DFT results

crystal	space group	theory	remark	result
cubic perovskite SnKI₃	No. 221	DFT-PBE	-	volume per atom 49.2 Å^3/atom
hexagonal Co₃HfP₂	No. 191	DFT-PBE	-	volume per atom 12.3 Å^3/atom
orthorhombic ordered Nb₀.₅Ta₀.₅Si	No. 25	DFT-PBEsol	-	DOS within ~0.2 eV of E_F 0.378 states/eV per atom; average Fermi velocity 6.389 10⁵ m/s
cubic RuMo	No. 221	vdW-DF-cx	doubtful	net magnetic moment μ 0.00 Bohr magnetons per atom